First-principles data

| crystal | case | method | remark | quadrupole coupling C_Q of ¹⁷O [MHz] | field-gradient asymmetry η |
|---|---|---|---|---|---|
| InGaZnO4 (amorphous, low density, 5.24 g/cm³) | O atom (neighbours Zn at 1.96 Å (which has 4 O), Zn at 1.98 Å (4 O), In at 2.19 Å (6 O), In at 2.22 Å (4 O); 2.51 Å from the defect) at an O vacancy (charge 0; the missing O was bonded to 2 In and 1 Zn; nearest metals In at 1.6 Å, In at 1.7 Å, Zn at 2.2 Å, Ga at 3.2 Å and Zn at 3.3 Å) | LAK on r2SCAN geometries | such values missed their lab check; a learned potential made the glass | -1.92 | 0.71 |